Calculated properties

Task: estimate the SOGGA result for AuIrV6 [Pm-3].
Answer: formation energy from the elements -0.30 eV/atom